Computed values

1. Rb4KReO6 in C2/m: r²SCAN electron effective mass m* 1.60 m₀